{"formula": "W₅Ag", "case": "(010) film, ≈14-Å-thick layer, film plane {100} in the underlying cubic frame", "xc": "HSE", "computed band gap [eV]": 0.00}
{"formula": "Mg3IrZn8", "sg": "Cm", "case": "neutral Zn vacancy (site 3 of 4), 36-atom cell", "xc": "HSE", "remark": "doubtful: a label or description may not fit the structure that was computed", "density of states within about 0.4 eV of the Fermi level [states/eV per atom]": 0.195}